## VCuZn2Ga2 (P4/mmm, no. 123)
DFT-r2SCAN results
volume: 13.7 Å³ per atom

## LiMgAuGe (F-43m, no. 216)
DFT-PBE results
magnetic moment: 0.00 μB per atom

## MgV2Te3 (Cmc2_1, no. 36)
r2SCAN+rVV10 results
formation energy: -0.74 eV per atom

## LiSrInP2 (I-4m2)
DFT-HSE06 results
formation energy: -0.79 eV per atom

## orthorhombic BaCl2(011) (Pnma, no. 62)
DFT-r2SCAN results
surface energy: 0.29 J/m²

## Ba3CuO5 (I4/mcm, no. 140)
DFT-r2SCAN results
density: 5.99 g/cm³
energy above competing phases: 103 meV/atom
cohesive energy: 4.77 eV/atom
states at Fermi level: 0.32 per eV per atom

## Cu2BeSiS4 (I-42m, no. 121)
DFT-HSE06 results
computed band gap: 2.76 eV

## MnF3 (I4_1/a, no. 88)
r2SCAN+U results
largest atomic moment: 3.30 μB
magnetisation: 0.66 T
expt.: MnF3 (monoclinic, C2/c): ordered moment = 4 μB (for Mn, 4.2 K)

## MnCo (Pm-3m, no. 221)
DFT-PBE results
density: 8.14 g/cm³
cohesive energy: 4.47 eV/atom
states at Fermi level: 0.82 per eV per atom

## SiH4 (I-42m, no. 121)
r2SCAN+D4 results
volume: 12.9 Å³ per atom

## Mn2NiZnAs2 (C2, no. 5)
DFT-r2SCAN results
formation energy: -0.23 eV per atom

## RbCoFe3O7 (P3, no. 143)
r2SCAN linear response, Monte Carlo results
Néel temperature by linear response: 1167 K

## MgAl2Se4 (R-3m, no. 166)
DFT-HSE06 results
formation energy: -1.11 eV per atom

## Pt6TlGe (I-42m, no. 121)
DFT-r2SCAN results
formation energy: -0.15 eV per atom

## TiMnBN (Cmcm)
DFT-r2SCAN results
formation energy: -1.17 eV per atom

## Si(SeO3)2 (P2_1, no. 4)
DFT-r2SCAN results
formation energy: -1.40 eV per atom

## La3CrAs5 (P6_3/mcm, no. 193)
r2SCAN+rVV10 results
largest atomic moment: 2.72 μB
magnetisation: 0.00 T
size of the spin polarisation at Fermi level: 0.0 %

## Mo2GaC MAX phase (P6_3/mmc, no. 194)
DFT-r2SCAN results
shear modulus: 101 GPa
Young's modulus: 261 GPa

## NaAlTe2 (I-42d, no. 122)
DFT-r2SCAN results
formation energy: -0.84 eV per atom

## Ra2GdBiO6 (P4/mmm, no. 123)
DFT-r2SCAN results
density: 8.96 g/cm³
energy above competing phases: 101 meV/atom
cohesive energy: 5.10 eV/atom
states at Fermi level: 0.16 per eV per atom

## Li2MnTeSe (P4_2mc, no. 105)
a test of r2SCAN's magnetic order (no splitting calculated) results
mean altermagnetic splitting in HSE06: 0.000 eV

## LiLaO2 (Pca21)
DFT-r2SCAN results
formation energy: -3.00 eV per atom

## Rb4Ni3F12 (P2/m)
r2SCAN+U results
volume: 15.9 Å³ per atom

## La3Ni3SbAs2 (Cmcm, no. 63)
DFT-PBE results
magnetic moment: 0.00 μB per atom